Calculated properties

[DD-r²SCAN] alpha-quartz SiO2 (P3221), interstitial F, net spin 0 μB at charge +1 and 1 μB at charge 0, in a metastable form at charge +1 (remark: the same atoms are lower as another defect; one vibration describes it poorly; from an extrapolated curve; such barriers missed their lab check, and real ones can be far lower): classical capture barrier from the configuration-coordinate curves (electron capture at charge +1) = 0.33 eV, Marcus capture barrier (electron capture at charge +1) = 0.53 eV, classical capture barrier from the configuration-coordinate curves (hole capture at charge 0) = 0.51 eV, Marcus capture barrier (hole capture at charge 0) = 0.54 eV
[HISS] monoclinic HfO2 (P21/c), Ca on Hf's site next to a vacancy of O, on the O site with 3 Hf neighbours at a mean 2.08 Å, net spin 0 μB at charge +2 and 1 μB at charge +1, in a metastable form at charge +1 (remark: one charge is never the lowest (negative U); the host also self-traps holes; such barriers missed their lab check, and real ones can be far lower): classical capture barrier from the configuration-coordinate curves (hole capture at charge +1) = 2.30 eV, Marcus capture barrier (hole capture at charge +1) = 2.10 eV
[DD-r²SCAN] HfZrO4 (hafnium zirconate) (Pc), N(O) center, on the O site with 2 Hf + 1 Zr neighbours at a mean 2.11 Å, net spin 1 μB at charge 0 and 0 μB at charge -1, in a metastable form at charge -1 (remark: one charge is never the lowest (negative U); such barriers missed their lab check, and real ones can be far lower): classical capture barrier from the configuration-coordinate curves (electron capture at charge 0) = 1.25 eV, Marcus capture barrier (electron capture at charge 0) = 1.08 eV
[HISS] monoclinic zirconium(IV) oxide, La(Zr) center, net spin 1 μB at charge 0 and 0 μB at charge -1 (remark: the same atoms are lower as another defect; the host also self-traps holes; such barriers missed their lab check, and real ones can be far lower): classical capture barrier from the configuration-coordinate curves (hole capture at charge -1) = 0.01 eV, Marcus capture barrier (hole capture at charge -1) = 0.02 eV
[r2SCAN] α-Al2O3 (R-3c), interstitial Ag, net spin 0 μB at charge +1 and 1 μB at charge 0 (remark: the same atoms are lower as another defect; one charge is never the lowest (negative U); from an extrapolated curve; such barriers missed their lab check, and real ones can be far lower): classical capture barrier from the configuration-coordinate curves (electron capture at charge +1) = 0.07 eV, Marcus capture barrier (electron capture at charge +1) = 0.05 eV
[HSE06] wurtzite gallium mononitride (P6_3mc), As(N)–As(N) complex, net spin 1 μB at charge +1 and 0 μB at charge 0 (remark: such barriers missed their lab check, and real ones can be far lower): classical capture barrier from the configuration-coordinate curves (electron capture at charge +1) = 0.55 eV, Marcus capture barrier (electron capture at charge +1) = 0.80 eV, Marcus capture barrier (hole capture at charge 0) = 0.19 eV
[DD-r²SCAN] 4H-carborundum (P6_3mc), Cl(C)–F(i) complex, on the quasi-cubic site of C, net spin 0 μB at charge +2 and 1 μB at charge +1 (remark: such barriers missed their lab check, and real ones can be far lower): classical capture barrier from the configuration-coordinate curves (hole capture at charge +1) = 1.40 eV, Marcus capture barrier (hole capture at charge +1) = 1.31 eV
[HSE06] beta-Ga2O3 (C2/m), Zr on Ga's site next to a vacancy of Ga, on the Ga site with 4 O neighbours at a mean 1.84 Å and the Ga site with 4 O neighbours at a mean 1.84 Å, net spin 1 μB at charge -1 and 0 μB at charge -2, in a metastable form at charge -1 (remark: it has rearranged away from the named sites; one charge is never the lowest (negative U); the carrier changes its orbital on the way; the host also self-traps holes; from an extrapolated curve; such barriers missed their lab check, and real ones can be far lower): classical capture barrier from the configuration-coordinate curves (hole capture at charge -2) = 0.02 eV
[r2SCAN] quartz-type germanium(IV) oxide, V(Ge) center, net spin 0 μB at charge 0 and 1 μB at charge -1, in a metastable form at charge 0 (remark: a lower electronic state was found; it has rearranged away from the named sites; one charge is never the lowest (negative U); one vibration describes it poorly; from an extrapolated curve; such barriers missed their lab check, and real ones can be far lower): classical capture barrier from the configuration-coordinate curves (electron capture at charge 0) = 1.17 eV, Marcus capture barrier (electron capture at charge 0) = 0.17 eV, Marcus capture barrier (hole capture at charge -1) = 0.02 eV
[DD-r²SCAN] wurtzite aluminium nitride, K(Al) center, net spin 1 μB at charge -1 and 0 μB at charge -2 (remark: from an extrapolated curve; such barriers missed their lab check, and real ones can be far lower): classical capture barrier from the configuration-coordinate curves (hole capture at charge -2) = 1.17 eV
[r2SCAN] c-elemental silicon, B(Si)–Pt(Si) complex, net spin 0 μB at charge +1 and 1 μB at charge 0 (remark: from an extrapolated curve; such barriers missed their lab check, and real ones can be far lower): classical capture barrier from the configuration-coordinate curves (electron capture at charge +1) = 1.06 eV
[HISS] rocksalt magnesium monoxide, C(O) center, net spin 2 μB at charge 0 and 1 μB at charge -1 (remark: the carrier changes its orbital on the way; from an extrapolated curve; such barriers missed their lab check, and real ones can be far lower): classical capture barrier from the configuration-coordinate curves (electron capture at charge 0) = 0.81 eV, classical capture barrier from the configuration-coordinate curves (hole capture at charge -1) = 2.09 eV